Computed values

r2SCAN gives rhombohedral gallium(III) oxide [#167] (corundum structure, uniaxial tension along [0001], all other stress components relaxed) a separation of the gallium–oxygen neighbours most extended by the load at 0% applied tensile strain of 2.076 Å, a separation of the gallium–oxygen neighbours most extended by the load at 1% applied tensile strain of 2.080 Å, a separation of the gallium–oxygen neighbours most extended by the load at 2.5% applied tensile strain of 2.086 Å, a separation of the gallium–oxygen neighbours most extended by the load at 5% applied tensile strain of 2.097 Å, a separation of the gallium–oxygen neighbours most extended by the load at 7.5% applied tensile strain of 2.112 Å and a separation of the gallium–oxygen neighbours most extended by the load at 10% applied tensile strain of 2.129 Å.